We ran HSE06 on Na₄AlGaF₁₀ (C2/m) and found that its avg. distance from Al to its 6 NNs is 1.807 Å and its avg. distance from Ga to its 6 NNs is 1.893 Å.